Calculations on Fe3Ir8 in C2/m (+3.38% shear strain between [001] and [010]) with DFT-r2SCAN yield an average DOS within approximately ±0.4 eV of the Fermi level of 0.769 states/eV per atom, a spin polarization near the Fermi level of 0.41 % and a maximum spin magnetic moment on a single atom of 3.197 Bohr magnetons.
Calculations on SrLaCu$_2$Al$_{12}$ in I4/mmm (at the lattice parameters of SrLaCu$_2$Ga$_{12}$) with DFT-r2SCAN yield an average DOS within approximately ±0.4 eV of the Fermi level of 0.246 states/eV per atom.
With DFT-PBEsol, we obtain for Nb$_{10}$Ge$_7$ in P$\bar{3}$1m an average DOS within approximately ±0.4 eV of the Fermi level of 0.529 states/eV per atom, a Hill shear modulus of 100.3 GPa, a VRH Young's modulus of 255.9 GPa, an elastic constant C$_{11}$ of 346.2 GPa, an elastic constant C$_{12}$ of 123.4 GPa and an elastic constant C$_{13}$ of 108.8 GPa.
Calculations on La6FeCoC8 in P-1 with DFT-PBEsol yield an average DOS within approximately ±0.4 eV of the Fermi level of 0.457 states/eV per atom.
Calculations on ZrTiAs$_2$Se$_2$ in C2/m with TPSS yield an average DOS within approximately ±0.4 eV of the Fermi level of 0.226 states/eV per atom.
Calculations on Cu$_2$VGaO$_4$ in P$\bar{6}$m2 (at the lattice parameters of Cu$_2$AlGaO$_4$) with DFT-r2SCAN yield an average DOS within approximately ±0.4 eV of the Fermi level of 0.269 states/eV per atom, a spin polarization near the Fermi level of 99.85 % and a maximum spin magnetic moment on a single atom of 1.588 Bohr magnetons.
Calculations on ZrTiN$_2$ in C2 ((010)-plane biaxial strain: -1.5%) with DFT (LDA) yield an average DOS within approximately ±0.4 eV of the Fermi level of 0.393 states/eV per atom.
Calculations on SnHg$_2$Mg$_3$Se$_6$ in C2 with DFT-PBEsol yield an average DOS within approximately ±0.4 eV of the Fermi level of 0.135 states/eV per atom.
Calculations on Hf$_3$ZrC$_2$S$_2$ in P$\bar{3}$m1 with r2SCAN-L yield an average DOS within approximately ±0.4 eV of the Fermi level of 0.215 states/eV per atom.
Calculations on PtRu$_5$Al$_6$ in Cmmm with DFT-PBEsol yield an average DOS within approximately ±0.4 eV of the Fermi level of 0.580 states/eV per atom.
With rVV10, we obtain for NbW2MoS8 in P3m1 an average DOS within approximately ±0.4 eV of the Fermi level of 0.209 states/eV per atom, a Hill shear modulus of 33.65 GPa, a VRH Young's modulus of 84.60 GPa, an elastic constant C$_{11}$ of 204.2 GPa, an elastic constant C$_{12}$ of 56.98 GPa and an elastic constant C$_{13}$ of 12.37 GPa.
With BLYP, we obtain for Pd$_6$CoNi$_2$Sn$_3$ in C2/m an average DOS within approximately ±0.4 eV of the Fermi level of 0.694 states/eV per atom, a spin polarization near the Fermi level of -45.14 % and a maximum spin magnetic moment on a single atom of 1.443 Bohr magnetons.
With DFT-PBEsol, we obtain for polydymite (Ni$_3$S$_4$) an average DOS within approximately ±0.4 eV of the Fermi level of 0.612 states/eV per atom.
Calculations on Sc$_3$SnP$_2$ in P6$_3$/mmc with rMS-RPBEl yield an average DOS within approximately ±0.4 eV of the Fermi level of 0.268 states/eV per atom.
With DFT-PBEsol, we obtain for Sr$_2$Cu$_2$O$_5$ in Pbam (+2.4% axial strain along [100] at fixed cross-section) an average DOS within approximately ±0.4 eV of the Fermi level of 0.573 states/eV per atom, an elastic strain energy of 3.727 meV atom⁻¹ and a tension-positive uniaxial stress of 3.940 GPa.
With DFT-r2SCAN, we obtain for TiNb$_2$AlC$_2$ in P6$_3$/mmc ([1$\bar{1}$00]–[0001] shear strain: +1.12%) an average DOS within approximately ±0.4 eV of the Fermi level of 0.289 states/eV per atom, an elastic strain energy of 0.791 meV atom⁻¹ and a stress in shear of 1.730 GPa.
With TPSS, we obtain for Sn2Pt3S5Se5 in P3m1 (at 8 GPa) an average DOS within approximately ±0.4 eV of the Fermi level of 0.169 states/eV per atom.
Calculations on Pd$_5$Ni$_7$ in Cmmm (at the lattice parameters of Co$_5$Ni$_7$) with DFT-PBEsol yield an average DOS within approximately ±0.4 eV of the Fermi level of 1.348 states/eV per atom, a spin polarization near the Fermi level of -47.90 %, a Hill shear modulus of 134.6 GPa, a VRH Young's modulus of 368.0 GPa, a maximum spin magnetic moment on a single atom of 0.732 Bohr magnetons and a Poisson's ratio (Hill) of 0.367.
With DFT-PBEsol, we obtain for Zr$_3$TaC$_2$ in C2/m an average DOS within approximately ±0.4 eV of the Fermi level of 0.566 states/eV per atom, a Hill shear modulus of 67.47 GPa, a VRH Young's modulus of 176.8 GPa, a highest phonon frequency at q = 0 for the cell used in the calculation of 635.9 cm^-1, a Poisson's ratio (Hill) of 0.310 and a polycrystalline longitudinal sound velocity of 5.416 km/s.
Calculations on Mo$_4$NiGaS$_8$ in F$\bar{4}$3m with TM yield an average DOS within approximately ±0.4 eV of the Fermi level of 0.462 states/eV per atom.
Calculations on BaCuTeO$_6$ in P$\bar{3}$1m with MS-PBEl yield an average DOS within approximately ±0.4 eV of the Fermi level of 0.416 states/eV per atom.
With DFT-r2SCAN, we obtain for Ru$_2$CoNiAl$_4$ in I$\bar{4}$m2 an average DOS within approximately ±0.4 eV of the Fermi level of 0.419 states/eV per atom and a relative energy vs. the P4/mmm ordering with 100% heteroatomic pairs of 22.61 meV atom⁻¹.
With DFT-PBEsol, we obtain for V$_2$CrRh$_5$ in Imm2 an average DOS within approximately ±0.4 eV of the Fermi level of 0.939 states/eV per atom, a spin polarization near the Fermi level of -5.23 %, a maximum spin magnetic moment on a single atom of 1.232 Bohr magnetons and a relative energy vs. the Amm2 ordering with 100% heteroatomic pairs of 8.334 meV atom⁻¹.
Calculations on ZrNbSe$_3$Te in Pm ((001)-plane biaxial strain: -1.5%) with r2SCAN+rVV10 yield an average DOS within approximately ±0.4 eV of the Fermi level of 0.468 states/eV per atom, an elastic strain energy of 4.852 meV atom⁻¹ and a mean in-plane stress (negative in compression) of -2.193 GPa.